{"compound": "La5Au2Bi3Sb2 (lanthanum gold bismuth antimonide)", "space_group": "P-3m1", "system": "(01-14) facet", "method": "r2SCAN", "r2SCAN E_ads(H2, molecular) [eV]": -0.14}